{"formula": "methyl-functionalized amorphous SiO2 (model of SiOCH) with 2.8 Si-CH3/nm² and 1.4 OH/nm²", "case": "reaction Ru(tmm)(CO)3 → Ru(tmm)(CO)2* + CO (Ru(tmm)(CO)3 = tricarbonyl(trimethylenemethane)ruthenium) at a full inhibitor layer of methanesulfonic acid (bound by MeSO3H + OH* → CH3SO3* + H2O; 0.7 per nm²), 1.45 nm² periodic slab model", "xc": "optB88-vdW//r2SCAN+rVV10", "remark": "not checked against measurements; one patch of a glass that a learned potential made; the slab may have a lower form", "ETS relative to the separated reactants [eV]": 1.09, "surface reaction barrier starting from the adsorbed state [eV]": 1.73, "shift of the transition-state energy by the inhibitor, inhibited less uninhibited surface, each at its best site [eV]": 0.14, "reaction energy from the separated reactants to the adsorbed products [eV]": 0.87, "reaction energy to the fully separated products, referenced to the separated reactants [eV]": 1.18}
{"formula": "amorphous Si3N4 with 4.3 NH2 and 4.3 NH per nm²", "case": "reaction N-H* + HfCpCl3 → N-Hf(C5H5)Cl2* + HCl (HfCpCl3 = trichloro(cyclopentadienyl)hafnium) at a full inhibitor layer of acetylacetone (enol) (bound by Hacac + NH2* → C5H7O2* + NH3; 3.4 per nm²), less one molecule per cell,, 1.16 nm² cell", "xc": "ωB97M-V//r2SCAN+rVV10", "remark": "not checked against measurements; from a constrained structure, not a true saddle; its edge-sharing tetrahedra may be unusually reactive; one patch of a glass that a learned potential made; the slab has a lower form", "ETS relative to the separated reactants [eV]": 1.07, "surface reaction barrier starting from the adsorbed state [eV]": 2.14, "shift of the transition-state energy by the inhibitor, inhibited less uninhibited surface, each at its best site [eV]": 1.79}
{"formula": "amorphous Al2O3 with 7.2 OH/nm²", "case": "reaction [C5H9O2]* + Mo(CO)6 → [C5H9O2]Mo(CO)5* + CO at a full inhibitor layer of pivalic acid (bound by tBuCOOH + OH* → C5H9O2* + H2O; 3.6 per nm²), less one molecule per cell,, 1.11 nm² periodic slab model", "xc": "HSE06-D3(BJ)//r2SCAN+rVV10", "remark": "not checked against measurements; one patch of a glass that a learned potential made; the slab has a lower form", "ETS relative to the separated reactants [eV]": 1.16, "surface reaction barrier starting from the adsorbed state [eV]": 1.74, "reaction energy from the separated reactants to the adsorbed products [eV]": 0.67, "reaction energy to the fully separated products, referenced to the separated reactants [eV]": 1.00}
{"formula": "amorphous InGaZnO4 with 6.9 OH/nm²", "case": "reaction O-[C3H9Si]* + MoO2Cl2 → O-MoO2Cl* + [C3H9Si]Cl at a full inhibitor layer of (dimethylamino)trimethylsilane (bound by SiMe3(NMe2) + H* → SiC3H9* + C2H7N; 3.4 per nm²), 1.16 nm² periodic slab model", "xc": "r2SCAN+rVV10", "remark": "not checked against measurements; one patch of a glass that a learned potential made; the slab has a lower form", "ETS relative to the separated reactants [eV]": 1.75, "surface reaction barrier starting from the adsorbed state [eV]": 2.08, "reaction energy from the separated reactants to the adsorbed products [eV]": 1.38, "reaction energy to the fully separated products, referenced to the separated reactants [eV]": -0.47}
{"formula": "bare Cu(111) surface", "case": "reaction [C4H9S]* + Hf(NEtMe)4 → NEtMe* + [C4H9S]Hf(NEtMe)3* (Hf(NEtMe)4 = tetrakis(ethylmethylamido)hafnium) at a full inhibitor layer of butanethiol (bound by BuSH → C4H9S* + ½ H2; 6.1 per nm²), 1.48 nm² periodic slab model", "xc": "rev-vdW-DF2//r2SCAN+rVV10", "remark": "not checked against measurements; a higher saddle may lie on the way; a surface atom is drawn up, over an unknown barrier; an inhibitor lifts off the surface, over an unknown barrier; from a constrained structure, not a true saddle", "ETS relative to the separated reactants [eV]": 1.69, "surface reaction barrier starting from the adsorbed state [eV]": 2.22}
{"formula": "bare Ru(0001) surface", "case": "reaction [C6H17N2Si]* + Ta(NMe2)5 → NMe2* + [C6H17N2Si]Ta(NMe2)4* (Ta(NMe2)5 = pentakis(dimethylamido)tantalum) at a full inhibitor layer of bis(dimethylamino)dimethylsilane (bound by SiMe2(NMe2)2 → SiC6H17N2* + ½ H2; 1.9 per nm²), 1.57 nm² periodic slab model", "xc": "r2SCAN+rVV10", "remark": "not checked against measurements; from a constrained structure, not a true saddle", "ETS relative to the separated reactants [eV]": 2.66, "surface reaction barrier starting from the adsorbed state [eV]": 3.38}
{"formula": "amorphous HfO2 with 6.7 OH/nm²", "case": "reaction [C2F3O2]* + Hf(NMe2)4 → NMe2* + [C2F3O2]Hf(NMe2)3* (Hf(NMe2)4 = tetrakis(dimethylamido)hafnium) at a full inhibitor layer of CF3COOH (bound by CF3COOH + OH* → C2O2F3* + H2O; 4.2 per nm²), less one molecule per cell,, 1.19 nm² periodic slab model", "xc": "ωB97M-V//r2SCAN+rVV10", "remark": "not checked against measurements; from a constrained structure, not a true saddle; one patch of a glass that a learned potential made; the constraint may raise the top", "ETS relative to the separated reactants [eV]": -0.69, "surface reaction barrier starting from the adsorbed state [eV]": 0.32}
{"formula": "amorphous SiOCN (hydrogen content 11 at.%, cell composition Si40O40N18C10H14)", "case": "reaction Si-O + NH3 → Si-NH2 + H-O of one molecule with one Si-O bond, minimum over the sampled bonds of this type", "xc": "r2SCAN on r2SCAN+rVV10 geometries", "remark": "barely checked against measurements; the glass is a bond-switching model; probably about 0.2 eV too low, to judge by coupled cluster on molecules", "transition-state energy relative to the gas-phase molecule and pristine glass [eV]": 0.52}
{"formula": "bare W(110) surface", "case": "reaction [CHO2]* + HfCp(NMe2)3 → NMe2* + [CHO2]Hf(C5H5)(NMe2)2* (HfCp(NMe2)3 = (cyclopentadienyl)tris(dimethylamido)hafnium) at a full inhibitor layer of HCOOH (bound by HCOOH → CHO2* + ½ H2; 7.4 per nm²), 1.48 nm² periodic slab model", "xc": "rev-vdW-DF2//r2SCAN+rVV10", "remark": "not checked against measurements; from a constrained structure, not a true saddle", "ETS relative to the separated reactants [eV]": 4.53, "surface reaction barrier starting from the adsorbed state [eV]": 5.22}
{"formula": "bare C54-TiSi2(001) slab", "case": "reaction [C2H6N]* + HfCl4 → Cl* + [C2H6N]HfCl3 at a full inhibitor layer of (dimethylamino)trimethylsilane (bound by SiMe3(NMe2) → SiC3H9* + C2H6N*; 1.3 per nm²), 1.57 nm² periodic slab model", "xc": "r2SCAN+rVV10", "remark": "not checked against measurements; from a constrained structure, not a true saddle; the slab has a lower form; the top may be a constrained point on the way into the layer", "ETS relative to the separated reactants [eV]": -0.64}
{"formula": "Hf2Si2O5N2 (amorphous)", "case": "reaction Hf-N + NH3 → Hf-NH2 + H-N of one molecule with one Hf-N bond, minimum over the sampled bonds of this type", "xc": "rev-vdW-DF2 on r2SCAN+rVV10 geometries", "remark": "barely checked against measurements; a learned potential made the glass; probably about 0.2 eV too low, to judge by coupled cluster on molecules; the search is unsure in glasses with a metal; the attacked bond doesn't fully break; a higher saddle may lie on the way", "transition-state energy relative to the gas-phase molecule and pristine glass [eV]": -0.10}
{"formula": "organosilicate glass (SiCOH) with two methyl groups to three Si (modelled as Si27C18O45H54)", "case": "reaction Si-O + H2S → Si-SH + H-O of one molecule with one Si-O bond, lowest found in a search over such bonds", "xc": "PBE0-D3(BJ) on r2SCAN+rVV10 geometries", "remark": "barely checked against measurements; the glass is a bond-switching model; probably about 0.2 eV too low, to judge by coupled cluster on molecules", "transition-state energy relative to the gas-phase molecule and pristine glass [eV]": 1.37}
{"formula": "OSG network (SiCOH) of composition Si22C22O33H66 with as many CH3 groups as silicon atoms", "case": "reaction Si-O + NH3 → Si-NH2 + H-O of one molecule with one Si-O bond, mean from a sample of 3 typical bonds", "xc": "PBE0-D3(BJ) on r2SCAN+rVV10 geometries", "remark": "barely checked against measurements; the glass is a bond-switching model; probably about 0.2 eV too low, to judge by coupled cluster on molecules", "transition-state energy relative to the gas-phase molecule and pristine glass [eV]": 1.58, "activation barrier ΔE‡ referenced to the molecule's most stable precursor state at the bond [eV]": 1.67}
{"formula": "clean (100)-oriented TiN surface", "case": "reaction MoO2Cl2 → MoO2Cl* + Cl* at a full inhibitor layer of 3-hexyne (bound by hexyne → C6H9* + ½ H2; 2.8 per nm²), less one molecule per cell,, 1.78 nm² periodic slab model", "xc": "optB88-vdW//r2SCAN+rVV10", "remark": "not checked against measurements; its electronic state is in doubt", "ETS relative to the separated reactants [eV]": -3.16, "surface reaction barrier starting from the adsorbed state [eV]": 0.63, "shift of the transition-state energy by the inhibitor, inhibited less uninhibited surface, each at its best site [eV]": 0.32, "reaction energy from the separated reactants to the adsorbed products [eV]": -3.17}
{"formula": "bare Mo(110) surface", "case": "reaction [C4H10N]* + MoO2Cl2 → Cl* + [C4H10N]MoO2Cl* at a full inhibitor layer of butylamine (bound by BuNH2 → C4H10N* + ½ H2; 5.9 per nm²), less one molecule per cell,, 1.54 nm² periodic slab model", "xc": "rev-vdW-DF2//r2SCAN+rVV10", "remark": "not checked against measurements; the top may be a constrained point on the way into the layer", "ETS relative to the separated reactants [eV]": 0.15}
{"formula": "bare Pt(111) surface", "case": "reaction [C4H9S]* + Ru(tmm)(CO)3 → [C4H9S]Ru(tmm)(CO)2* + CO (Ru(tmm)(CO)3 = tricarbonyl(trimethylenemethane)ruthenium) at a full inhibitor layer of butanethiol (bound by BuSH → C4H9S* + ½ H2; 5.4 per nm²), 1.67 nm² periodic slab model", "xc": "rev-vdW-DF2//r2SCAN+rVV10", "remark": "not checked against measurements; from a constrained structure, not a true saddle", "ETS relative to the separated reactants [eV]": 4.94, "surface reaction barrier starting from the adsorbed state [eV]": 5.28}
{"formula": "wurtzite CoO(0001) with 5.7 bridging OH per nm² (a model of cobalt's native oxide)", "case": "reaction HfCl4 → HfCl3* + Cl* at a full inhibitor layer of acetic acid (bound by AcOH + OH* → C2H3O2* + H2O; 5.7 per nm²), 1.40 nm² cell", "xc": "rev-vdW-DF2//r2SCAN+rVV10", "remark": "not checked against measurements; an unconfirmed saddle; this method nearly closes the oxide's gap", "ETS relative to the separated reactants [eV]": 1.18, "surface reaction barrier starting from the adsorbed state [eV]": 1.46, "shift of the transition-state energy by the inhibitor, inhibited less uninhibited surface, each at its best site [eV]": 3.52}
{"formula": "hydrogenated a-SiCN containing 39 atom % H (Si36N22C28H54 supercell)", "case": "reaction Si-C + H2 → Si-H + H-C of one molecule with one Si-C bond, minimum over the sampled bonds of this type", "xc": "r2SCAN+rVV10", "remark": "barely checked against measurements; the glass is a bond-switching model; probably about 0.2 eV too low, to judge by coupled cluster on molecules", "transition-state energy relative to the gas-phase molecule and pristine glass [eV]": 1.75}